tetragonal Ga2AlAs3 [I-4m2, #119], external pressure of 0.5 GPa | HSE03 | computed band gap: 1.6 eV
cubic SrCu4In [F-43m, #216] | MS-PBEl | computed band gap: 0.0 eV
D022 TaPd3, biaxial ε∥ = +3%, (001) plane | TM | computed band gap: 0.0 eV
coesite (silicon dioxide) [C2/c, #15], biaxial ε∥ = -1%, (010) plane | HSE06 | computed band gap: 7.7 eV [measured: unstrained SiO2 (phase not stated): band gap 9.0 eV (300 K)]